r2SCAN+rVV10//rev-vdW-DF2 run on surface decomposition of CH3C(CH2)CH3* to CH3C(CH2)CH2* + H* on the Si termination of tetragonal-phase MoSi2(112) (remark: not checked against measurements) finished: reaction energy for separately adsorbed reactants and products = -0.24 eV
r2SCAN+rVV10 run on Mo(110) with a terrace Cl density of 5.4 per nm², etch step *MoCl4 + *Cl → MoCl5(g) (the Mo is an adatom, and takes Cl from the terrace), 1.12 nm² cell (remark: not checked against measurements) finished: energy of reaction to the adsorbed products, desorption energy not included = 0.27 eV, reaction energy to the most stable adsorbed product state found = -0.16 eV
rev-vdW-DF2 run on dissociation of adsorbed CH3NH2 into adsorbed CH3NH and H on the Al/Ni-terminated NiAl(110) surface (remark: not checked against measurements) finished: reaction energy for separately adsorbed reactants and products = 0.23 eV
rev-vdW-DF2//r2SCAN+rVV10 run on amorphous Al2O3 with 7.2 OH per nm², reaction Mo(C6H6)2 → Mo(C6H6)* + C6H6 at a full inhibitor layer of bis(dimethylamino)dimethylsilane (bound by SiMe2(NMe2)2 + H* → SiC4H12N* + C2H7N; 1.8 per nm²), less one molecule per cell,, 1.11 nm² cell (remark: not checked against measurements; a structure isn't fully relaxed; one patch of a glass that a learned potential made; the slab has a lower form) finished: ΔE, separated reactants → separated products = 1.79 eV
r2SCAN+rVV10//rev-vdW-DF2 run on reaction Al(Me-amd)(CH3)2* → Al(Me-amd)(CH3)* + CH3* on Ru(10-11), Me-amd: N,N'-dimethylacetamidinate (remark: this method puts whole depositions too far uphill) finished: reaction energy for separately adsorbed reactants and products = -0.85 eV
r2SCAN+rVV10 run on clean Si(001)-2×1, reaction SiH2Cl2(g) → SiHCl2* + H* (dissociative adsorption) at facing atoms of two dimer rows (bare Si and bare Si), 2.36 nm² cell (remark: not checked against measurements; a state with two lone dangling bonds may have a lower, spin-polarized form) finished: energy change on going from the separated reactants to the product = -2.19 eV
r2SCAN+rVV10 run on hydroxylated (-111) surface of monoclinic ZrO2, with 4.5 bridging OH groups per nm², reaction O-H* + HfCl4 → O-HfCl3* + HCl at a full inhibitor layer of trimethoxy(propyl)silane (bound by Si(nPr)(OMe)3 + H* → SiC5H13O2* + CH4O; 2.3 per nm²), less one molecule per cell,, 1.33 nm² cell (remark: not checked against measurements) finished: final-state energy with products adsorbed, relative to reactants at infinite separation = -2.34 eV, ΔE, separated reactants → separated products = -1.89 eV
optB88-vdW//r2SCAN+rVV10 run on bare Ir(111) slab, reaction Ru(tmm)(CO)3 → C7H5O3Ru* + H* (by C-H scission; Ru(tmm)(CO)3 = tricarbonyl(trimethylenemethane)ruthenium), 1.02 nm² cell (remark: not checked against measurements) finished: final-state energy with products adsorbed, relative to reactants at infinite separation = -2.57 eV
optB88-vdW//rev-vdW-DF2 run on dissociation of adsorbed HCHO into adsorbed HCO and H on the Al/Sc-terminated Al3Sc(111) surface (remark: not checked against measurements) finished: reaction energy for separately adsorbed reactants and products = 0.37 eV
rev-vdW-DF2//r2SCAN+rVV10 run on amorphous HfO2 with 6.7 OH/nm², reaction O-H* + Ru(EtCp)2 → O-Ru(EtCp)* + EtCpH (Ru(EtCp)2 = bis(ethylcyclopentadienyl)ruthenium) at a full inhibitor layer of butylphosphonic acid (bound by BuPO3H2 + OH* → PC4H10O3* + H2O; 3.3 per nm²), less one molecule per cell,, 1.19 nm² cell (remark: not checked against measurements; one patch of a glass that a learned potential made) finished: final-state energy with products adsorbed, relative to reactants at infinite separation = 0.72 eV, ΔE, separated reactants → separated products = 1.30 eV
r2SCAN+rVV10 run on amorphous SiO2 with 4.1 OH/nm², reaction Mo(cht)(CO)3 → Mo(cht)(CO)2* + CO (Mo(cht)(CO)3 = tricarbonyl(cycloheptatriene)molybdenum) at a full inhibitor layer of butylphosphonic acid (bound by BuPO3H2 + OH* → PC4H10O3* + H2O; 3.4 per nm²), less one molecule per cell,, 1.45 nm² cell (remark: not checked against measurements; a spectator ligand has slipped on or left its metal; one patch of a glass that a learned potential made; the slab has a lower form) finished: final-state energy with products adsorbed, relative to reactants at infinite separation = 1.36 eV, ΔE, separated reactants → separated products = 1.52 eV
HSE06-D3(BJ)//r2SCAN+rVV10 run on amorphous Si3N4 with F and NH surface densities of 4.3 and 4.3 nm⁻², respectively, reaction N-H* + SiMe3(NMe2) → N-SiMe3* + HNMe2 (SiMe3(NMe2) = (dimethylamino)trimethylsilane), 1.16 nm² cell (remark: not checked against measurements; its edge-sharing tetrahedra may be unusually reactive; one patch of a glass that a learned potential made; the slab has a lower form) finished: final-state energy with products adsorbed, relative to reactants at infinite separation = -1.14 eV, ΔE, separated reactants → separated products = -0.66 eV, byproduct desorption energy, E_des = 0.48 eV
r2SCAN+rVV10 run on hybrid organosilica glass (SiCOH) with CH2 substituted for one in four bridging oxygens (simulation cell Si32C16O48H32), reaction Si-C + NH3 → Si-NH2 + H-C of one molecule with one Si-C bond, at one 1.87 Å bond picked as typical, with the attacked Si bonded to 2 O and 2 C, and the leaving C to 2 H and 2 Si at angles of 108°, 108° and 120° to the bond (remark: this method missed its lab check on reaction energies; the glass is a bond-switching model) finished: E(product) − E(empty glass) − E(free molecule) = 0.34 eV
RPBE//rev-vdW-DF2 run on CH3CH(C)NCHCNC* → CH3CH(C)NCHC* + CN* on Ni(111) (remark: not checked against measurements) finished: reaction energy for separately adsorbed reactants and products = -0.54 eV
r2SCAN+rVV10//rev-vdW-DF2 run on surface reaction SiFCH3_ads → CH3_ads + SiF_ads at the Co/Si-terminated (100) surface of CoSi (remark: not checked against measurements; the slab's lower magnetic state isn't used) finished: reaction energy for separately adsorbed reactants and products = 0.21 eV
rev-vdW-DF2 run on reaction Ti(N(CH3)2)2(NH3)Cl* → Ti(N(CH3)2)2Cl* + NH3* on N/Ti-terminated TiN(100) (remark: this method puts whole depositions too far uphill) finished: reaction energy for separately adsorbed reactants and products = -0.01 eV